Compound	Symmetry	Case	Theory	Energy of formation [eV per atom]	expt.
orthorhombic Ba3Ga2O6	Cmc21, No. 36	non-spin-polarized	r2SCAN	-2.59	-
hexagonal TiS	P-6m2, No. 187	-	r²SCAN+rVV10	-1.70	TiS (P63/mmc): formation enthalpy -65 kcal/mol (298 K)
triclinic Li4Ni3Ti3Nb2O16	P1, No. 1	-	r²SCAN+U	-2.59	-
zinc-blende TlP	-	-	r2SCAN	0.14	-
orthorhombic PbTi2O5	Pmmn, No. 59	-	r2SCAN	-2.80	-
orthorhombic AlTi2O5	Cmcm, No. 63	non-spin-polarized	r2SCAN	-3.24	-
tetragonal CuInSiS4	I-4, No. 82	-	r2SCAN	-0.70	-
ZnSc2Se4 spinel	-	-	r2SCAN	-1.64	-
monoclinic Ca2RuO4	P21/c, No. 14	-	r2SCAN	-2.38	-
rhombohedral La2Pd6Sb	R-3m, No. 166	-	r2SCAN	-0.84	-
tetragonal NbNi4P2	P42/mnm, No. 136	-	r2SCAN	-0.66	-
SnTe	Pnma	-	r²SCAN+rVV10	-0.27	SnTe (cubic, Fm-3m): formation enthalpy -61.1 kJ/mol
orthorhombic AgHgTeF	Pmma, No. 51	-	r2SCAN	-0.68	-
monoclinic SrPbGeO5	C2/c, No. 15	-	r2SCAN	-1.95	-
rhombohedral RbPt2Se3	R-3m, No. 166	-	r2SCAN	-0.76	-
Hf3Cu4Ga4	Immm	-	r2SCAN	-0.41	-